ZnTe [R-3m], sheet, 2 layers
functional: HISS
ionisation energy: 5.83 eV
experiment: ZnTe (F-43m): ionisation energy 5.79 eV